DFT results

[MACE-MPA-0 (machine-learned potential)] Nb₃W₂Mo₄ (P-3m1, trigonal): formation enthalpy = -0.10 eV/atom
[PBEsol] Li₂CdSiSe₄ (I-4, tetragonal), under uniaxial strain of -1.6% in the [100] direction: lowest optical-branch frequency at the BZ center (negative for an imaginary mode) = 51.77 cm⁻¹